- La2Sc2Ge2N (I4/mmm), (100) surface, 10.9 Å film: HSE06 hybrid DFT (remark: doubtful: it includes the strain energy of another functional's geometry) surface energy 1.40 J/m²
- La2PoTe (P4/mmm): BEEF-vdW density of states within about 0.4 eV of the Fermi level 0.995 states/eV per atom, energy of mixing from LaPo and LaTe in the Fm-3m structure 8.277 meV/atom
- CSi8Sn (Cm): PET-MAD-S 1.6 (machine-learned potential) (remark: without LO-TO splitting) highest zone-center phonon 704 cm⁻¹
- potassium lithium arsenide KLi2As (Pmmn): r2SCAN meta-GGA bulk modulus 22 GPa
- zirconium titanium germanide Zr3TiGe2 (Fmm2): MACE-MPA-0 (machine-learned potential) formation energy -0.66 eV per atom
- Ca5HP3 (P6_3/mcm), neutral Ar interstitial, 36-atom simulation cell: SOGGA calculated widest gap near the Fermi level 0.759 eV, calculated gap between filled and empty levels 0.759 eV
- SrMgAlSn2 intermetallic (I-4m2): rVV10 density of states within about 0.4 eV of the Fermi level 0.394 states/eV per atom
- calcium iridate (R-3), (0001) slab, 14.5 Å thick layer: r2SCAN meta-GGA surface energy 0.76 J/m²